Simulation summary

r²SCAN gives Ag3LiCl4 (I-42m) a calculated bandgap of 2.30 eV.

HSE06 gives a (110)-cut slab of RuBa2NaO6 (thickness ≈ 12 Å, C substituted for the outermost O) a calculated bandgap of 1.24 eV.